Calculated properties

NbCrN in #129, substitutional Cu impurity at the Cr site, -1.2% equibiaxial strain parallel to (001), Cu doping level 12.5%; LAK; electronic density of states near the Fermi level (within about 0.4 eV) 0.409 states/eV per atom
Pb3C2Ge in P3m1; GGA-PBEsol; formation enthalpy 1.17 eV atom⁻¹